Simulation summary

We ran r2SCAN+rVV10 on the reaction Zr-O + H2 → Zr-H + H-O of one molecule with one Zr-O bond in ZrO2 in non-crystalline form (at one 2.16 Å bond picked for a low product, with the attacked Zr bonded to 6 O, and the leaving O to 3 Zr at angles of 101° and 102° to the bond, at the transition state) (remark: a learned potential made the glass; other bonds change too; the attacked bond doesn't fully break) and found that its Bader charge on Zr at the site of attack is 2.65 e, its AIM charge on the departing oxygen atom is -1.30 e, its QTAIM charge of the molecule's attacking H atom is -0.31 e and its q_Bader(transferred H) is 0.27 e.